{"compound": "ordered CoAlSi0.25Ge0.75", "space_group": "#107", "method": "r²SCAN", "density of states within about 0.4 eV of the Fermi energy [states/eV per atom]": 0.347, "electron spin polarization in an energy window around EF [%]": 22.24, "highest zone-center phonon frequency of the computed cell [cm^-1]": 402.5, "maximum atom-resolved spin moment [μB]": 0.641}
{"compound": "Mo2WO8", "space_group": "#164", "method": "rVV10", "density of states within about 0.4 eV of the Fermi energy [states/eV per atom]": 0.294, "G_Hill [GPa]": 13.06, "isotropic Young's modulus in the Voigt–Reuss–Hill (VRH) scheme [GPa]": 35.59, "elastic stiffness constant C11 [GPa]": 116.5, "elastic stiffness constant C12 [GPa]": 80.77, "elastic stiffness constant C13 [GPa]": 29.21}